Calculations on RuCoBiSrO6 (No. 7) with r2SCAN+U yield a zz component of the Ru electric-field-gradient tensor in its principal axis system of -4.56 ×10²¹ V/m², a ruthenium electric field gradient (EFG) asymmetry parameter of 0.09, a Ru quadrupolar coupling magnitude of 50.7 MHz and a highest nuclear quadrupole resonance frequency of ruthenium of 15.2 MHz. With r2SCAN+rVV10 shifted to the HSE06 gap, we obtain for KBaHI2 (P4/nmm) a n⊥c (λ = 589 nm) of 1.95 and a c-axis refractive index at 589 nm of 1.94.